{"formula": "gas-phase DEA pathway of RhO(OH) with RhO⁻ as the ionic fragment and OH as the neutral fragment", "xc": "ωB97M-V//ωB97X-D3(BJ)", "remark": "not checked against measurements", "thermochemical threshold energy at 0 K [eV]": 1.83}